First-principles data

Q: What does r²SCAN+rVV10 give for an isolated Nb adatom on 2 ML of pseudomorphic Nb on Ta(110) (remark: functionals disagree on its spin; the added element's arrangement is assumed)?
A: The minimum adatom–Nb distance in the ground-state adsorption geometry is 2.53 Å, the height h at the preferred adsorption site, above the top atom of the clean surface is 1.80 Å, the Bader charge in the ground-state adsorption site is -0.10 e and the adatom local spin magnetic moment, magnitude, by Hirshfeld analysis at the energetically most favorable site is 1.13 Bohr magnetons.

Q: What does r²SCAN+rVV10 give for a single Ru atom adsorbed on Nb(100) (remark: the program warned about an electronic state)?
A: The distance to the closest Nb atom at the transition state for the easiest surface hop is 2.36 Å, the saddle-point height over the outermost atom of the clean surface, lowest-energy hopping path is 0.97 Å, the Bader charge at the transition state for the most favourable hop is -1.15 e and the adatom local spin magnetic moment, magnitude, by Hirshfeld analysis at the saddle of the minimum-barrier hop is 0.33 Bohr magnetons.

Q: What does r²SCAN+rVV10 give for an adsorbed Cu monomer on a pseudomorphic Nb double layer on Mo(110) (remark: the added element's arrangement is assumed)?
A: The minimum adatom–Nb distance in the ground-state adsorption geometry is 2.57 Å, the height h at the preferred adsorption site, above the top atom of the clean surface is 1.99 Å, the Bader charge in the ground-state adsorption site is -0.41 e and the adatom local spin magnetic moment, magnitude, by Hirshfeld analysis at the energetically most favorable site is 0.00 Bohr magnetons.

Task: estimate the r²SCAN+rVV10 result for an isolated Nb adatom on 2 ML of pseudomorphic Nb on W(110) (remark: functionals disagree on its spin; the added element's arrangement is assumed).
Answer: minimum adatom–Nb distance in the ground-state adsorption geometry 2.57 Å, height h at the preferred adsorption site, above the top atom of the clean surface 1.91 Å, Bader charge in the ground-state adsorption site -0.02 e and adatom local spin magnetic moment, magnitude, by Hirshfeld analysis at the energetically most favorable site 1.36 Bohr magnetons